DFT results

crystal	system	theory	remark	result
AlN(0001) with 3/4 ML NH₂ and 1/4 ML NH₃ on the top-layer Al atoms	reaction N-H* + RuO4 → N-RuO3(OH)*, surface cell area 1.00 nm²	r2SCAN+rVV10	the polar slab has an unscreened field	length of the new H-O bond in the product 1.02 Å; length of the new Ru-N bond in the product 2.05 Å
Cu₂O(100) with 5.6 bridging OH/nm² (model of native copper oxide)	reaction RuCp2 → C10H9Ru* + H* (by C-H scission, and then H2O leaves to the gas, taking the surface's OH with it; RuCp2 = bis(cyclopentadienyl)ruthenium), surface cell area 1.43 nm²	r2SCAN+rVV10	-	length of the new H-O bond in the product 1.00 Å; length of the new C-Cu bond in the product 1.86 Å
methylated amorphous SiO2 (a model of SiOCH), with 2.8 Si-CH3 and 1.4 OH per nm²	reaction C3H9Si* + H2 → C3H10Si + H* at a full inhibitor layer of hexamethyldisilazane (bound by SiMe3(NHSiMe3) + H* → SiC3H9* + SiC3H11N; 0.7 per nm²), 1.45 nm² cell	r2SCAN+rVV10	one patch of a glass that a learned potential made; the slab may have a lower form	length of the new H-O bond in the product 0.96 Å
non-crystalline Al₂O₃ with 7.2 surface OH groups per square nanometer	reaction nPrCOOH → C4H7O2* + H* (nPrCOOH = butanoic acid), surface cell area 1.11 nm²	r2SCAN+rVV10	one patch of a glass that a learned potential made; other bonds change too; the slab has a lower form	length of the new H-O bond in the product 1.04 Å
non-crystalline HfO₂ with 6.7 surface OH groups per square nanometer	reaction CF3C2H4SH → C3H4F3S* + H* (by S-H scission), surface cell area 1.19 nm²	r2SCAN+rVV10	one patch of a glass that a learned potential made; the product is barely a minimum	length of the new H-O bond in the product 1.10 Å; length of the new S-Hf bond in the product 2.70 Å
W (110), bare	reaction C2H5O* → C2H4 + OH* at a full inhibitor layer of ethanol (bound by EtOH → C2H5O* + ½ H2; 6.7 per nm²), surface cell area 1.48 nm²	r2SCAN+rVV10	-	length of the new H-O bond in the product 0.97 Å
amorphous WO₃ slab with a surface OH density of 4.1 per nm², modeling the native oxide on tungsten	reaction butanal → C4H7O* + H* (as an enolate), surface cell area 1.46 nm²	r2SCAN+rVV10	one patch of a glass that a learned potential made	length of the new H-O bond in the product 0.97 Å; length of the new O-W bond in the product 1.92 Å
4H-SiC(0001), with one H on each top Si atom	reaction Si-H* + RuO4 → Si-(RuO4·H)*, 0.98 nm² cell	r2SCAN+rVV10	on the hexagonally stacked one of this polytype's two terraces	length of the new H-O bond in the product 0.98 Å; length of the new O-Si bond in the product 1.65 Å
non-crystalline Si₃N₄ with 4.3 NH₂ and 4.3 NH groups per square nanometre and MoOF₃ grafted onto N by reaction of MoOF₄ with a surface N-H group (HF released)	reaction MoOF3* + H2 → MoHF3(OH)*, surface cell area 1.16 nm²	r2SCAN+rVV10	its edge-sharing tetrahedra may be unusually reactive; one patch of a glass that a learned potential made; the slab has a lower form	length of the new H-O bond in the product 0.96 Å; length of the new Mo-H bond in the product 1.68 Å
amorphous TiO2 with 4.1 OH per nm²	reaction C5H13O2Si* + H2 → C5H14O2Si + H* at a full inhibitor layer of trimethoxy(propyl)silane (bound by Si(nPr)(OMe)3 + H* → SiC5H13O2* + CH4O; 2.0 per nm²), 1.46 nm² cell	r2SCAN+rVV10	one patch of a glass that a learned potential made	length of the new H-O bond in the product 0.96 Å
hydroxylated m-ZrO₂(1̄11), bridging OH coverage 4.5 nm⁻²	reaction C6H11* + H2 → C6H12 + H* at a full inhibitor layer of 3-hexyne (bound by hexyne + H* → C6H11*; 3.0 per nm²), surface cell area 1.33 nm²	r2SCAN+rVV10	the reference surface relaxed to a lower form	length of the new H-O bond in the product 0.96 Å
Ru(0001) surface covered by disordered RuO₂ with 3.8 OH/nm² (Ru native-oxide model)	reaction H2 → H* + H*, surface cell area 1.57 nm²	r2SCAN+rVV10	one patch of a glass that a learned potential made	length of the new H-O bond in the product 0.98 Å
hydroxylated (0001) surface of hexagonal La₂O₃ with 10.0 OH groups per nm²	reaction aniline → NHPh* + H* (by N-H scission), surface cell area 1.20 nm²	r2SCAN+rVV10	the product is barely a minimum; the slab has a lower form; the surface has many forms, and lower ones may exist	length of the new H-O bond in the product 1.06 Å; length of the new N-La bond in the product 2.84 Å
non-crystalline InGaZnO₄ with 6.9 surface OH groups per square nanometer	reaction BuSH → SBu* + H* (by S-H scission; BuSH = butanethiol), surface cell area 1.16 nm²	r2SCAN+rVV10	one patch of a glass that a learned potential made; the slab has a lower form	length of the new H-O bond in the product 0.98 Å; length of the new S-Ga bond in the product 2.25 Å
non-crystalline Ta₂O₅ with 4.7 surface OH groups per square nanometer	reaction C5H13O2Si* + H2O → C5H14O3Si + H* at a full inhibitor layer of trimethoxy(propyl)silane (bound by Si(nPr)(OMe)3 + H* → SiC5H13O2* + CH4O; 1.6 per nm²), surface cell area 1.27 nm²	r2SCAN+rVV10	one patch of a glass that a learned potential made; other bonds change too; the slab has a lower form	length of the new H-O bond in the product (shorter of two) 0.96 Å; length of the new H-O bond in the product (longer of two) 0.96 Å